At the r2SCAN+rVV10 level, monoclinic AuCrTe4 (P2/m) shows an rms vibrational amplitude of gold along a single axis at T = 298 K of 0.107 Å, an rms vibrational amplitude of chromium along a single axis at T = 298 K of 0.094 Å and an rms vibrational amplitude of tellurium along a single axis at T = 298 K of 0.103 Å.
At the r²SCAN level, orthorhombic scandium orthotantalate (Pnc2) shows an rms vibrational amplitude of scandium along a single axis at T = 298 K of 0.066 Å, an rms vibrational amplitude of tantalum along a single axis at T = 298 K of 0.056 Å and an rms vibrational amplitude of oxygen along a single axis at T = 298 K of 0.074 Å.
At the r²SCAN level, monoclinic Sr3CuIrO6 (C2/c) shows an rms vibrational amplitude of strontium along a single axis at T = 298 K of 0.078 Å, an rms vibrational amplitude of copper along a single axis at T = 298 K of 0.078 Å, an rms vibrational amplitude of iridium along a single axis at T = 298 K of 0.057 Å and an rms vibrational amplitude of oxygen along a single axis at T = 298 K of 0.085 Å.
According to r²SCAN, AgGaCr4S8 (F-43m) has an rms vibrational amplitude of silver along a single axis at T = 298 K of 0.104 Å, an rms vibrational amplitude of gallium along a single axis at T = 298 K of 0.082 Å, an rms vibrational amplitude of chromium along a single axis at T = 298 K of 0.079 Å and an rms vibrational amplitude of sulfur along a single axis at T = 298 K of 0.082 Å.
According to r²SCAN, monoclinic copper germanium selenide (Cc) has an rms vibrational amplitude of copper along a single axis at T = 298 K of 0.130 Å, an rms vibrational amplitude of germanium along a single axis at T = 298 K of 0.098 Å and an rms vibrational amplitude of selenium along a single axis at T = 298 K of 0.102 Å.
According to r2SCAN+U, monoclinic SrCeI4 (C2/c) has an rms vibrational amplitude of strontium along a single axis at T = 298 K of 0.142 Å, an rms vibrational amplitude of cerium along a single axis at T = 298 K of 0.115 Å and an rms vibrational amplitude of iodine along a single axis at T = 298 K of 0.137 Å.
At the r2SCAN+rVV10 level, hexagonal Ba2Mn2Bi2O (P6_3/mmc) shows an rms vibrational amplitude of barium along a single axis at T = 298 K of 0.106 Å, an rms vibrational amplitude of manganese along a single axis at T = 298 K of 0.104 Å, an rms vibrational amplitude of bismuth along a single axis at T = 298 K of 0.102 Å and an rms vibrational amplitude of oxygen along a single axis at T = 298 K of 0.108 Å.
According to r2SCAN+rVV10, tetragonal thallium gallium selenide (I4/mcm) has an rms vibrational amplitude of thallium along a single axis at T = 298 K of 0.213 Å, an rms vibrational amplitude of gallium along a single axis at T = 298 K of 0.121 Å and an rms vibrational amplitude of selenium along a single axis at T = 298 K of 0.118 Å.
According to r2SCAN+U, ilmenite-type manganese metagermanate (R-3) has an rms vibrational amplitude of manganese along a single axis at T = 298 K of 0.077 Å, an rms vibrational amplitude of germanium along a single axis at T = 298 K of 0.059 Å and an rms vibrational amplitude of oxygen along a single axis at T = 298 K of 0.072 Å.
According to r²SCAN, tetragonal lead zirconate titanate 50/50 (P4mm) has an rms vibrational amplitude of lead along a single axis at T = 298 K of 0.114 Å, an rms vibrational amplitude of zirconium along a single axis at T = 298 K of 0.066 Å, an rms vibrational amplitude of titanium along a single axis at T = 298 K of 0.072 Å and an rms vibrational amplitude of oxygen along a single axis at T = 298 K of 0.101 Å.
At the r²SCAN level, orthorhombic BaTiOF4 (Pbcm) shows an rms vibrational amplitude of barium along a single axis at T = 298 K of 0.104 Å, an rms vibrational amplitude of titanium along a single axis at T = 298 K of 0.083 Å, an rms vibrational amplitude of oxygen along a single axis at T = 298 K of 0.101 Å and an rms vibrational amplitude of fluorine along a single axis at T = 298 K of 0.125 Å.
According to r²SCAN, orthorhombic EuMgH4 (Cmc2_1) has an rms vibrational amplitude of europium along a single axis at T = 298 K of 0.111 Å, an rms vibrational amplitude of magnesium along a single axis at T = 298 K of 0.098 Å and an rms vibrational amplitude of hydrogen along a single axis at T = 298 K of 0.173 Å.
According to r²SCAN, monoclinic YSnF7 (P2_1/c) has an rms vibrational amplitude of yttrium along a single axis at T = 298 K of 0.074 Å, an rms vibrational amplitude of tin along a single axis at T = 298 K of 0.072 Å and an rms vibrational amplitude of fluorine along a single axis at T = 298 K of 0.120 Å.
At the r²SCAN level, YF3 (Cmcm) shows an rms vibrational amplitude of yttrium along a single axis at T = 298 K of 0.068 Å and an rms vibrational amplitude of fluorine along a single axis at T = 298 K of 0.088 Å.
According to r²SCAN, triclinic Nd2As4O9 (P-1) has an rms vibrational amplitude of neodymium along a single axis at T = 298 K of 0.088 Å, an rms vibrational amplitude of arsenic along a single axis at T = 298 K of 0.107 Å and an rms vibrational amplitude of oxygen along a single axis at T = 298 K of 0.129 Å.
At the r²SCAN level, orthorhombic perchlorate of potash (Pnma) shows an rms vibrational amplitude of potassium along a single axis at T = 298 K of 0.169 Å, an rms vibrational amplitude of chlorine along a single axis at T = 298 K of 0.141 Å and an rms vibrational amplitude of oxygen along a single axis at T = 298 K of 0.188 Å.